First-principles data

Crystal	Symmetry	Case	Theory	Remark	Result
SiF₂N(CH₃)₂ on Si-terminated hexagonal MoSi₂(10-11)	-	-	rev-vdW-DF2	-	net Bader charge on the adsorbate -0.45 e; work function change on adsorption (one adsorbate per 1.07 nm²) -0.44 eV; highest harmonic wavenumber of the adsorbate 3055 cm-1
ordered Hf₀.₅Zr₀.₅O₂	#7	Pt-on-Hf substitution (Pt(Hf)), spin magnetic moments of 1 and 0 μB in charge states -1 and -2, respectively, metastable in charge state -2	r2SCAN + one-dimensional multiphonon theory with HSE06 coupling	such values missed their lab check badly, and real capture can be far faster	direct multiphonon capture cross-section at 300 K (electron capture at charge -1) 8e-18 cm²
gas-phase reaction AlMeCl2(C2H4) → AlMeCl2 + C2H4	-	-	PBE0-D3(BJ)	this method missed its lab check	bond dissociation enthalpy at 298 K 47.3 kJ/mol; reaction entropy at 298 K and 1 bar 136 J/(mol K)
gas-phase negative ion formation via e⁻ + SiHFClI → SiHClI⁻ + F	-	-	r2SCAN-D4//ωB97X-D3(BJ)	not checked against measurements	thermochemical threshold energy at 0 K 3.92 eV
gaseous Pt(O2CH)	-	name: (formato)platinum	CCSD(T)//ωB97X-D3(BJ)	not checked against measurements	adiabatic ionization energy 8.45 eV; vertical electron affinity 1.73 eV; adiabatic electron affinity (the anion is rearranged) 2.42 eV; anion vertical detachment energy (the anion is rearranged) 2.96 eV
AlBrI₃(ads) → AlI₃(ads) + Br(ads) on Al₃Sc(111) with mixed Al/Sc termination	-	-	rev-vdW-DF2	this method missed its lab check; a lower path, on which other bonds change too, may exist	activation barrier from the adsorbed reactant 0.86 eV
C on S's site beside C on S's site in the same plane in free-standing monolayer 2H-MoS2	-	-	HSE06	not checked against measurements	binding energy (positive if they attract) (between neutral defects) 0.04 eV
clean (0001) facet of Ru	-	reaction Hhfac → hfac* + H* (by O-H scission; Hhfac = hexafluoroacetylacetone (enol)), 1.01 nm² slab cell, gas phase at 10 Pa	transition-state theory on optB88-vdW//r2SCAN+rVV10	r2SCAN+rVV10 missed its lab check on sticking probabilities; with estimated vibrations	log10 of the rate constant of the reaction from the adsorbed state in s⁻¹ (250 °C) 7.0
uncovered (110) face of molybdenum	-	surface Mo atom (bonded to 10 Mo, and to Cl and B of the adsorbate; 0.1 Å above the adsorbate-free surface's top heavy atom; one of 3 alike) beside intact adsorbed BCl3, coverage 0.89 × 10¹⁴ cm⁻²	r2SCAN ΔSCF on r2SCAN+rVV10 geometries	its lab check passed, but had no case like this; at best metastable, as a reacted form is lower	core-level Mo 3d5/2 binding energy (from the Fermi level, calibrated to one measured line) 227.86 eV; core-level Mo 3d5/2 binding-energy shift (relative to the substrate's own line) -0.03 eV; initial-state part of the Mo 3d5/2 shift (relative to the substrate's own line) 0.12 eV; final-state (screening) part of the Mo 3d5/2 shift (relative to the substrate's own line) -0.15 eV
aqueous [Co(C3H4N2)(H2O)5]³⁺	-	octahedral, quintet, ligand bound by 1 ring N, protonated at ring N; ligand, in any protonation state: imidazole	B3LYP-D4/C-PCM with no outer waters	a ligand is largely a radical, so the oxidation state is only formal; a species may have a lower form	O-H bond length of the most positive H 0.971 Å; zero-point energy 511.2 kJ/mol; coordination number of Co 6
polar Pca2₁ phase of HfO₂ with 3.12 cat.% Mg and compensating vacancies on 1.56% of O sites	-	(111) film, in-plane biaxial strain -2%, a single quasi-random Hf₃₁MgO₆₃ configuration	r2SCAN+rVV10	-	mean Bader charge of Mg 1.77 e; mean Bader charge of Hf 2.72 e; mean Bader charge of O -1.37 e
copper dialuminide	#140	vacancy-mediated Au diffusion, Al-substitutional, in a pair with V_Al, rich limits at Δμ_i = 0 or zero vacancy formation energy, whichever is reached first, without other compounds	RPBE on r2SCAN geometries	the same calculation in r2SCAN missed its lab check; an upper bound; diffusion in real samples may be far faster	activation energy of diffusion with equilibrium vacancies (Cu-rich) 1.34 eV; activation energy of diffusion with equilibrium vacancies (Al-rich) 1.56 eV
CoSi2	Fm-3m	free-standing 0.71 nm thick (100) film, 5 atomic layers, both faces Si-terminated, with 7.1 O atoms/nm² adsorbed in an ordered layer on the top face, 300 K, current along [001]	r²SCAN	not checked against measurements	ballistic conductance per width (Fermi level shifted by -0.2 eV) 6.31 G₀/nm; ballistic conductance per width (Fermi level shifted by -0.1 eV) 6.10 G₀/nm; ballistic conductance per width (Fermi level shifted by +0.1 eV) 5.68 G₀/nm; ballistic conductance per width (Fermi level shifted by +0.2 eV) 5.71 G₀/nm
wurtzite-structure AlN containing 16.7 at.% calcium and 16.7 at.% titanium relative to total cations	-	zero pressure, one Al₃₂Ca₈Ti₈N₄₈ SQS, single-domain state	r²SCAN	not checked against measurements	piezoelectric constant e33 1.37 C/m²; piezoelectric constant e31 -0.59 C/m²; piezoelectric constant e15 -0.27 C/m²; piezoelectric constant e31,f of a clamped film -1.21 C/m²
isolated slab with 6 metal-atom layers built from bulk ferroelectric Pca21 HfO₂ in the (100) orientation	-	polar axis c, 1×2 cell, bare, doped with 2 N for O and 1 O vacancy per 51 Å² cell, dopants in the middle layers	r2SCAN+rVV10	not checked against measurements; the doped film is only metastable	mean number of cations bound to N 4; mean bond length of N 2.120 Å; mean Bader charge of N -1.69 e; shortest distance from O vacancy to N 3.78 Å; shortest distance from N to N 2.77 Å; mean change in the bond vectors far from the dopants 0.13 Å
gas-phase DI channel e⁻ + AlH(CF₃) → 2e⁻ + Al(CF₃)⁺ + H	-	-	CCSD(T)//ωB97X-D3(BJ)	not checked against measurements	thermochemical threshold energy at 0 K 10.63 eV